[WC] CuCaO2 (space group Cmmm) (remark: doubtful: it includes the strain energy of another functional's geometry): formation energy = -1.76 eV per atom
[HSE] MnPtCuAl (space group F-43m), (110) surface, 10.6 Å film: average DOS within approximately ±0.2 eV of the Fermi level = 0.326 states/eV per atom, DOS spin polarization near EF = -11.75 %, highest spin moment of any atom = 4.422 μB